HSE06+D3(BJ) run on InYSe3 (P3m1) finished: calculated max. energy gap near E_F = 1.442 eV, calculated energy gap between occupied and unoccupied states = 1.442 eV